Calculated properties

AlTlK2O4 (I-4) by DFT-r2SCAN => hole eff. mass (ab plane) 9.9 m₀, hole effective mass along the c axis 26 m₀
FeMnBi2O6 (P1) by DFT-HSE06 => calculated energy band gap 2.72 eV